Formula & Space group & Case & Theory & Remark & Result \\
\hline
interstitial Be in amorphous ZrB$_{2}$ & - & relaxed from the largest voids, mean over sites & PBEsol on r2SCAN geometries & the same calculation in r2SCAN missed its lab check; a learned potential made the glass; single hops understate the barrier to diffusion & lowest barrier for a single hop 1.65 eV; insertion energy at the transition state of the easiest hop, with respect to bulk Be 1.18 eV \\
wurtzite ZnO & P63mc & Tc on Zn's site, in its lowest form at each charge & HSE06 & not checked against measurements & lowest principal value of the defect elastic dipole, q = +3, Fermi energy at the valence-band maximum (expansion positive) 11.0 eV; median eigenvalue of P$_{ij}$ for q = +3 and E$_{F}$ = E$_{v}$ (positive = lattice expansion) 18.0 eV; largest principal value of the elastic dipole tensor in charge state +3 with the Fermi level at the VBM (positive for lattice expansion) 18.0 eV \\
cubic BAs & F-43m & C on As's site next to Si on B's site, charge 0, C3v symmetry, atom: the defect's C, with 3 B and 1 Si as neighbours & r2SCAN & - & single-atom spring constant k$_{max}$ along the stiffest direction with all other atoms clamped 22.2 eV/Å²; on-site IFC (intermediate axis, other atoms fixed) 17.4 eV/Å²; on-site IFC (softest axis, other atoms fixed) 17.3 eV/Å² \\
wurtzite gallium mononitride & - & point defect Re$_{\mathrm{Ga}}$, charge +1, spin 1/2, about Cs symmetry, nucleus: Ga with 4 N at 1.93 to 1.98 Å, 3.28 Å from the atom with the most spin, mean of 2 alike & DD-PBE0 on HSE06 geometries & the isotropic part lacks core polarization & A$_{iso}$(⁶⁹Ga) 57.3 MHz; anisotropic part (A∥ − a$_{iso}$)/2 of the ⁶⁹Ga hyperfine interaction 3.61 MHz \\
α-cristobalite SiO$_{2}$(101) with 4.9 single Si-OH groups per nm² & - & reaction O-Ni(iPr-amd)* + H2S → O-Ni(SH)* + HiPr-amd (co-reactant's ligand exchange; following O-H* + Ni(iPr-amd)2 → O-Ni(iPr-amd)* + HiPr-amd; the grafted Ni is bonded to one O and one OH of the surface; iPr-amd = N,N'-diisopropylacetamidinato), 1.63 nm² cell & transition-state theory on HSE06-D3(BJ)//r2SCAN+rVV10 & r2SCAN+rVV10 missed its lab check on barriers; a lower path may exist; a spin crossing wasn't calculated; the reference surface isn't in its lowest form; the reference surface relaxed to a lower form & log10 of the rate coefficient in s⁻¹ for crossing the barrier out of the adsorbed state at 300 °C 6.3; log10 of the rate coefficient in s⁻¹ for crossing the barrier out of the adsorbed state at 400 °C 7.2 \\
Si–N scission by 2 HF(aq) in the Si(CH$_{2}$SiH$_{3}$)(OH)$_{2}$-NHSiH$_{3}$ cluster representing SiCN & - & 3 further explicit waters, etchant at 1 mol/L, its parts already together, associative path & LC-ωPBE-D3(BJ)/SMD//B3LYP-D4 & this method missed its lab check; the change with temperature is unreliable; ωB97M-V's Si-N barriers are far below those from measured etch rates & log₁₀(k$_{TST}$/s⁻¹) per bond (80 °C, [preassociated etchant] = 1 M) 4.9 \\
lithium interstitial near the heterointerface of an amorphous HfO$_{2}$ film on amorphous In$_{3}$GaZn$_{2}$O$_{8}$ & - & 0.3 Å into the amorphous In3GaZn2O8 from interface 2, bonded to 4 O + 1 Zn at charge +1 & HSE06 & one site in one model; shallow levels aren't counted & thermodynamically stable charge state for all Fermi levels in the gap of amorphous In$_{3}$GaZn$_{2}$O$_{8}$ 1 e \\
amorphous gallium-zinc oxide (1:1 Ga:Zn) & - & O atom (bonded to 3 Ga; 3.07 Å from the defect) at an O vacancy (charge 0; the missing O was bonded to 1 Ga and 3 Zn; nearest metals Zn at 1.6 Å, Ga at 1.6 Å, Zn at 1.8 Å, Ga at 3.0 Å and Zn at 3.0 Å) & LAK on r2SCAN geometries & such values missed their lab check; a learned potential made the glass & ¹⁷O quadrupole coupling constant (C_Q) 5.42 MHz \\